{"formula": "MgZnO2", "sg": "P3m1, trigonal", "xc": "DFT (PBEsol)", "softest optical mode frequency at q = 0 (negative if unstable) [cm-1]": 131.1, "average ε∞": 3.802, "long-wavelength index of refraction (isotropic average)": 1.950}
{"formula": "Li5SbO5", "sg": "C2/m, monoclinic", "case": "uniaxial strain ∥ [001]: -3%", "xc": "DFT (PBEsol)", "softest optical mode frequency at q = 0 (negative if unstable) [cm-1]": 185.9, "average ε∞": 3.286, "long-wavelength index of refraction (isotropic average)": 1.813}
{"formula": "Cu2SSe", "sg": "P3m1, trigonal", "xc": "PET-OMat-S (machine-learned potential)", "softest optical mode frequency at q = 0 (negative if unstable) [cm-1]": -37.93}
{"formula": "pyrite-type MgTe2", "xc": "DFT (PBE)", "softest optical mode frequency at q = 0 (negative if unstable) [cm-1]": 55.30}
{"formula": "InCu7O4", "sg": "C2/m, monoclinic", "case": "(001)-plane biaxial strain: +2.25%, cell clamped out of plane", "xc": "DFT (PBEsol)", "softest optical mode frequency at q = 0 (negative if unstable) [cm-1]": 37.26}
{"formula": "Sr2TiPbO6", "sg": "I4/m, tetragonal", "xc": "DFT (PBE)", "softest optical mode frequency at q = 0 (negative if unstable) [cm-1]": -81.56}
{"formula": "CdZnS2", "sg": "P-6m2", "xc": "rVV10", "softest optical mode frequency at q = 0 (negative if unstable) [cm-1]": -29.84}
{"formula": "PtO", "sg": "P42/mmc, tetragonal", "case": "cell parameters taken from PdO", "xc": "AM05", "softest optical mode frequency at q = 0 (negative if unstable) [cm-1]": 135.7}
{"formula": "Lu2YN3", "sg": "Immm", "xc": "DFT (PBEsol)", "softest optical mode frequency at q = 0 (negative if unstable) [cm-1]": 116.4}
{"formula": "L10 TiGa", "sg": "P4/mmm, tetragonal", "xc": "r2SCAN meta-GGA", "softest optical mode frequency at q = 0 (negative if unstable) [cm-1]": 200.0}
{"formula": "Mo3ReSe8", "sg": "Pmm2, orthorhombic", "xc": "GFN1-xTB (tight binding)", "remark": "doubtful: it relaxed to a cell whose proportions differ from the given one's by over 8%", "softest optical mode frequency at q = 0 (negative if unstable) [cm-1]": 12.16}
{"formula": "Si2GeSn", "sg": "Pm", "case": "+3% biaxial strain in the (010) plane", "xc": "GFN1-xTB (tight binding)", "softest optical mode frequency at q = 0 (negative if unstable) [cm-1]": 30.33}
{"formula": "ThAu2Al2", "sg": "P4/nmm, tetragonal", "case": "under biaxial strain of -1.5% in the (110) plane", "xc": "DFT (PBEsol)", "softest optical mode frequency at q = 0 (negative if unstable) [cm-1]": 47.64}
{"formula": "ZrS2", "case": "sheet", "xc": "PET-OMat-S+D3(BJ) (machine-learned potential)", "softest optical mode frequency at q = 0 (negative if unstable) [cm-1]": 139.2}
{"formula": "wurtzite SiGe", "sg": "P63mc, hexagonal", "case": "uniaxial strain ∥ [11-20]: +2.4%", "xc": "Tersoff (force field)", "softest optical mode frequency at q = 0 (negative if unstable) [cm-1]": 122.9}
{"formula": "LiPF6", "sg": "R-3", "xc": "DFT (PBEsol)", "softest optical mode frequency at q = 0 (negative if unstable) [cm-1]": 82.44, "average ε∞": 1.923, "long-wavelength index of refraction (isotropic average)": 1.387, "linear birefringence (e-ray index minus o-ray index)": 0.001}
{"formula": "AuBi4", "sg": "Ccce, orthorhombic", "xc": "PET-OMAD-S (machine-learned potential)", "softest optical mode frequency at q = 0 (negative if unstable) [cm-1]": 19.76}
{"formula": "Sc2V2PtCu", "sg": "P4/mmm", "xc": "PET-OMat-S (machine-learned potential)", "softest optical mode frequency at q = 0 (negative if unstable) [cm-1]": 72.41}
{"formula": "GaAl4P5", "sg": "Imm2", "xc": "MACE-MPA-0 (machine-learned potential)", "softest optical mode frequency at q = 0 (negative if unstable) [cm-1]": 88.55}
{"formula": "Sr5Zn4Al", "sg": "P4/mmm", "xc": "SevenNet-l3i5 (machine-learned potential)", "softest optical mode frequency at q = 0 (negative if unstable) [cm-1]": 33.10}
{"formula": "CdHgZn2S4", "sg": "P3m1, trigonal", "case": "(10-10)-plane biaxial strain: +2%, cell clamped out of plane", "xc": "SevenNet-l3i5+D3(BJ) (machine-learned potential)", "softest optical mode frequency at q = 0 (negative if unstable) [cm-1]": 30.75}
{"formula": "anatase (TiO2)", "case": "under biaxial strain of -3% in the (100) plane", "xc": "optB86b-vdW", "softest optical mode frequency at q = 0 (negative if unstable) [cm-1]": 73.64}
{"formula": "PdCoSi4", "sg": "P4/mmm, tetragonal", "xc": "PET-OMAD-S (machine-learned potential)", "softest optical mode frequency at q = 0 (negative if unstable) [cm-1]": 145.2}
{"formula": "ThRh3", "sg": "Pm-3m", "xc": "DFT (PBEsol)", "softest optical mode frequency at q = 0 (negative if unstable) [cm-1]": 113.5}